First-principles data

According to r2SCAN+rVV10, strontium gallium oxide (Sr3Ga2O6) in I4/mmm, No. 139 has a directional harmonic mean hole mass ⟨1/m_h*⟩⁻¹ of 1.115 m_e.

At the PBEsol+SOC level, RuNO2F6 in Cmmm, No. 65 shows a largest atomic spin magnetic moment of 2.045 μB and a largest single-atom μ_orb (magnitude) of 0.038 μB.

At the PBEsol+U level, PbTa2O6 in C2/m shows an electron band mass of 0.91 m_e.

At the PET-OMat-S (machine-learned potential) level, LiRh2Sn in Fm-3m shows a lowest Γ-point phonon frequency excluding acoustic modes (imaginary reported as negative) of 171.7 cm⁻¹.

At the SevenNet-l3i5 (machine-learned potential) level, Cd2Hg2SeS2Te in Pm (-2% uniaxial strain along [010]) (remark: without LO-TO splitting) shows a top zone-centre optical mode of 244 cm⁻¹.

According to RPA@r2SCAN, HfSnS3Se in Cm, No. 8 has a ΔH_f of -1.17 eV atom⁻¹.

According to GW (G0W0 from HSE06), cesium zinc bismuth fluoride (CsZnBiF6) in P312, No. 149 ((10-10) plane strained biaxially by -0.5%) has a calculated minimum vertical band gap of 8.174 eV.

At the r2SCAN level, Ga5PAsSb3 in R3m, No. 160 shows a ΔH_f of -0.28 eV atom⁻¹.